Calculated properties

According to DFT-PBEsol, CuKFCl$_{2}$ [I4/mcm, tetragonal] (remark: without LO-TO splitting) has a highest phonon wavenumber at q = 0 (without LO–TO splitting) of 442 cm^-1.

According to PET-OMat-S (machine-learned potential), ZrRuRhGa [F-43m] (remark: without LO-TO splitting) has a highest phonon wavenumber at q = 0 (without LO–TO splitting) of 207 cm^-1.

According to DFT-PBEsol, the Ir-Zn-Ga compound Ir$_{3}$ZnGa$_{2}$ [P4/mmm, tetragonal] (remark: without LO-TO splitting) has a highest phonon wavenumber at q = 0 (without LO–TO splitting) of 257 cm^-1.

At the SevenNet-l3i5 (machine-learned potential) level, the Fe-Ni-Ga compound Fe$_{3}$Ni$_{4}$Ga [I4/mmm, tetragonal] (remark: without LO-TO splitting) shows a highest phonon wavenumber at q = 0 (without LO–TO splitting) of 261 cm^-1.

According to MACE-MPA-0 (machine-learned potential), NiAgSe$_{3}$ (nickel silver selenide) [C2/m, monoclinic] (remark: without LO-TO splitting) has a highest phonon wavenumber at q = 0 (without LO–TO splitting) of 204 cm^-1.

At the PET-MAD-S 1.6 (machine-learned potential) level, the Ir-Pt compound Ir$_{5}$Pt [P4/mmm, tetragonal] (remark: without LO-TO splitting) shows a highest phonon wavenumber at q = 0 (without LO–TO splitting) of 191 cm^-1.

At the DFT-PBEsol level, V3Cr2Al2 [R-3m] (remark: without LO-TO splitting) shows a highest phonon wavenumber at q = 0 (without LO–TO splitting) of 377 cm^-1.

According to EAM (force field), the Mg-Pt-Pd compound MgPt$_{4}$Pd$_{4}$ [I4/mmm, tetragonal] (remark: without LO-TO splitting) has a highest phonon wavenumber at q = 0 (without LO–TO splitting) of 356 cm^-1.

According to DFT-PBEsol, ordered HgS$_{0.4}$Te$_{0.6}$ [I-4m2, tetragonal] (remark: without LO-TO splitting) has a highest phonon wavenumber at q = 0 (without LO–TO splitting) of 226 cm^-1.

At the DFT (r2SCAN) level, the Ga-Sn-Bi compound Ga$_{2}$SnBi$_{2}$ [I4/mmm, tetragonal] (remark: without LO-TO splitting) shows a highest phonon wavenumber at q = 0 (without LO–TO splitting) of 157 cm^-1.

According to DFT-PBEsol, Mg4PdBi [C2/c] (remark: without LO-TO splitting) has a highest phonon wavenumber at q = 0 (without LO–TO splitting) of 291 cm^-1.

At the PET-MAD-S 1.6 (machine-learned potential) level, TlZnCl3 [C2/m] (remark: without LO-TO splitting) shows a highest phonon wavenumber at q = 0 (without LO–TO splitting) of 325 cm^-1.